Calculated properties

According to DFT (PBE), NbCrCo2Sb2 [I-42d] has a largest atomic moment of 3.02 μB, a magnetisation of 0.34 T, a size of the spin polarisation at Fermi level of 100 % and a lead of parallel spins over the best other order of 74.5 meV per magnetic atom.

According to r2SCAN meta-GGA, MnCr2Se4 [Fd-3m] has a largest atomic moment of 4.24 μB, a magnetisation of 0.85 T and a lead of parallel spins over the best other order of 34 meV per magnetic atom.

At the DFT (PBE) level, Ca₅Ge₃H [I4/mcm, tetragonal] shows a largest atomic moment of 0.06 μB, a magnetisation of 0.03 T, a size of the spin polarisation at Fermi level of 19 % and a lead of parallel spins over the best other order of 2 meV per magnetic atom.

According to DFT (PBEsol), TlCrO2 [R-3m] has a largest atomic moment of 2.17 μB, a magnetisation of 0.55 T and a size of the spin polarisation at Fermi level of 86 %.

According to r2SCAN+U, Li₁₁Co₆O₁₈ [P1, triclinic] (remark: the magnetic order is undecided) has a largest atomic moment of 1.32 μB, a magnetisation of 0.12 T and a lead of parallel spins over the best other order of -6 meV per magnetic atom.

At the HSE06 hybrid DFT level, CuMnBr₄ [I-4, tetragonal] shows a largest atomic moment of 4.44 μB, a magnetisation of 0.23 T and a lead of parallel spins over the best other order of 10 meV per magnetic atom.

According to r2SCAN+U, MgMnCl₄ [P2/c, monoclinic] (remark: the magnetic order is undecided) has a largest atomic moment of 4.51 μB, a magnetisation of 0.00 T and a lead of parallel spins over the best other order of 0.0 meV per magnetic atom.

According to r2SCAN meta-GGA, EuSeO₃ [Pmn2₁, orthorhombic] (remark: the magnetic order is undecided) has a largest atomic moment of 6.70 μB, a magnetisation of 0.96 T and a lead of parallel spins over the best other order of 1 meV per magnetic atom.